{"compound": "Sc6NiCu", "space_group": "I4/mmm", "method": "DFT (r2SCAN)", "quadrupole coupling size (Cu) [MHz]": 2.83, "highest NQR line (Cu) [MHz]": 1.41}
{"compound": "TiNiRhCu intermetallic", "space_group": "F-43m", "method": "DFT (r2SCAN)", "energy of formation [eV per atom]": -0.4}
{"compound": "C17H15IO2S", "space_group": "P-1", "method": "r2SCAN+rVV10", "electrons per atom (filled shells, S 3p)": 2.7, "band centre from the valence band top (filled shells, S 3p) [eV]": -5.34, "electrons per atom (filled shells, I 5p)": 4.9, "band centre from the valence band top (filled shells, I 5p) [eV]": -1.77}
{"compound": "Sr2TiSnO6", "space_group": "Fm-3m", "method": "DFT (r2SCAN)", "nearest neighbours (Ti–O) [Å]": 1.95, "nearest neighbours (Sn–O) [Å]": 2.04, "nearest neighbours (Sr–O) [Å]": 2.82}